crystal  space group  system  functional  result
NiRuSi  -  (001) slab, ~10 Å thick, indexed on the ordered crystal's axes, outermost Ni replaced by Ir  HISS  work function 4.9 eV
CoTa4P  P4/mcc  -  SevenNet-l3i5 (machine-learned potential)  energy of formation -0.5 eV per atom